Simulation summary

According to WC, Cs2SeI4 [I4/mmm] (+2.4% biaxial strain in the (001) plane) has a strain energy per atom of 1.645 meV atom⁻¹ and an average of the two in-plane principal stresses (tension taken as positive) of 0.235 GPa.

According to PET-MAD-S 1.6 (machine-learned potential), ordered Cd$_{0.5}$Hg$_{0.5}$S [P$\bar{4}$m2] (1 + 1 superlattice) has a volume per atom of 26 Å³/atom.

At the HSE06 level, CuVO$_3$ [Cm] shows a theoretical minimum direct band gap of 2.163 eV.

According to MS1, Rb2BaCd2O4 [C2/m] has a ΔH$_f$ of -1.5 eV/atom.

At the PBEsol level, BaHgAsH [P4/nmm] (-1% biaxial strain in the (001) plane) shows a volume per atom of 22 Å³/atom.

According to PBEsol, Ti$_3$Rh [Cmcm] (remark: without LO-TO splitting) has an ω$_{max}$(Γ) of 310 cm^-1.

According to PBEsol, Co$_2$PtNiAlSi [I2$_1$2$_1$2$_1$] (-1.5% biaxial strain in the (100) plane, other dimensions held) has a DOS near E$_F$ (about ±0.4 eV) of 0.951 states/eV per atom, a strain energy per atom of 7.671 meV atom⁻¹ and an average of the two in-plane principal stresses (tension taken as positive) of -6.498 GPa.

At the MACE-MPA-0 (machine-learned potential) level, La$_5$LuBi$_2$O$_6$ [Cm] shows a shear sound speed (polycrystalline) of 1.834 km/s and a Debye temperature Θ$_D$ from the average sound velocity of 217.1 K.

At the HSE06 level, Cs$_2$LiSb [F$\bar{4}$3m] shows a D$_{calc}$ of 4.210 g cm⁻³, a mean nearest-neighbour distance of 3.697 angstrom, a unit-cell parameter a of 8.538 angstrom and an average of the 8 shortest interatomic distances from the Cs site of 3.697 angstrom.

According to evGW@r2SCAN, cadmium cyanamide (CdCN$_2$) [C2/m] has a theoretical electronic band gap of 4.2 eV.

At the r2SCAN level, Co$_3$Al$_2$Si [P4/mmm] shows a net magnetic moment μ of 0.2 μ_B/atom.

At the HSE06 level, La$_2$AgAuIn$_2$Ga$_4$ [C2] (-0.8% biaxial strain in the (001) plane) shows a DOS near E$_F$ (about ±0.2 eV) of 0.225 states/eV per atom, a strain energy per atom of 1.307 meV atom⁻¹ and an average of the two in-plane principal stresses (tension taken as positive) of -1.283 GPa.

At the PBEsol level, FeCuC$_5$N$_6$O [I4mm] (+2.4% biaxial strain in the (001) plane, other dimensions held) (remark: without LO-TO splitting) shows an ω$_{max}$(Γ) of 2195 cm^-1.

At the r2SCAN level, YV$_2$Ga$_2$ [I4/mmm] (at 5 GPa) shows a volume per atom of 17 Å³/atom.

At the r2SCAN+SOC level, CaAg$_3$Ga$_2$ [Cmmm] shows a DOS near E$_F$ (about ±0.4 eV) of 0.335 states/eV per atom.

At the DD-r2SCANH level, SiC$_2$N$_4$ [Pn$\bar{3}$m] (remark: doubtful: the step to a band edge, which was taken from another method's bands, may not hold here) shows a theoretical electronic band gap of 7.5 eV.

At the OFR2 level, AlPOSe$_3$ [P1] (remark: doubtful) shows a conduction-band effective mass of 1.11 m₀.

At the PET-MAD-S 1.6 (machine-learned potential) level, Hf$_2$MoPd [P4/mmm] shows a volume per atom of 18 Å³/atom.

According to MS1, Hf3GeO8 [Pmmm] has a volume per atom of 12 Å³/atom.

At the HISS level, CaEu$_3$Sn$_8$ [P$\bar{3}$m1] (remark: doubtful: it relaxed to a cell whose proportions differ from the given one's by over 8%) shows a volume per atom of 32 Å³/atom.

According to LDA, Mo$_2$TiTe$_6$ [R$\bar{3}$] has a ΔH$_f$ of -0.3 eV/atom.

According to HSE06, InAl$_3$P$_2$As$_2$ [P$\bar{4}$m2] (+2% uniaxial strain along [110]) has a theoretical minimum direct band gap of 1.984 eV.

At the PBEsol level, Si$_7$C [Cm] shows a lowest zone-centre optic mode frequency (negative when imaginary) of 86.57 cm^-1.

According to PBEsol, VPdS$_2$ [R$\bar{3}$m] has a lowest zone-centre optic mode frequency (negative when imaginary) of 99.00 cm^-1, a basal-plane ρ$_e$-ph at 300 K of 12.97 uOhm cm, a c-axis electron-phonon resistivity at 300 K of 70.04 uOhm cm, an electron-phonon coupling strength λ of 0.190 and an electron mean free path (EMFP) at 300 K of 13.55 nm.

At the r2SCAN level, Be2SrAs2 [P-3m1] shows a D$_{calc}$ of 4.422 g cm⁻³, a mean nearest-neighbour distance of 2.479 angstrom, a unit-cell parameter a of 3.950 angstrom and an average of the 11 shortest interatomic distances from the Be site of 2.955 angstrom.

At the vdW-DF3-opt2 level, GeC$_2$N$_4$ [Pn$\bar{3}$m] shows a lowest zone-centre optic mode frequency (negative when imaginary) of -163.9 cm^-1.

According to PBEsol, MgMoIr2 [P4/mmm] has a lowest zone-centre optic mode frequency (negative when imaginary) of 109.3 cm^-1.

According to PBEsol, Rb$_2$CsNbO$_4$ [I$\bar{4}$2m] has a theoretical electronic band gap of 3.5 eV.

According to MACE-MPA-0 (machine-learned potential), SrPd2In [R-3m] has a single-crystal elastic constant C44 of 16.18 GPa, a Poisson's ratio (Hill) of 0.280, a longitudinal sound velocity v$_l$ (polycrystalline) of 3.301 km/s, a shear sound speed (polycrystalline) of 1.825 km/s and a Debye temperature Θ$_D$ from the average sound velocity of 208.3 K.

According to r2SCAN+D3(BJ)-ATM+SOC, Hf$_2$GeN$_4$ [I$\bar{4}$2d] (+2.4% uniaxial strain along [001]) has a volume per atom of 13 Å³/atom.

At the r2SCAN level, Ca$_2$Mg$_4$Pd$_3$Pt [Amm2] shows a mean Pd–neighbor distance (5 nearest neighbors) of 2.659 angstrom.

According to HSE06, CdHgZn4S4Se2 [Cm] has an ω$_{max}$(Γ) of the simulation cell of 307.7 cm^-1 and an alloy formation enthalpy from the Imm2 parent compounds HgZn$_2$S$_2$Se and CdZn$_2$S$_2$Se of -0.277 meV atom⁻¹.